Calculated properties

Calculations on a Mn atom occupying a Ga lattice site (MnGa) in wurtzite GaN (P6_3mc, hexagonal) (charge 0, spin 2, about C3v symmetry, nucleus: Ga with 4 N at 1.94 to 1.95 Å, 4.5 Å from the atom with the most spin, mean of 3 alike) with r2SCAN on HSE06 geometries yield a nuclear quadrupole coupling constant (NQCC) of gallium-69 of 1.74 MHz and a net spin within the atom's Voronoi cell of 0.000 electrons.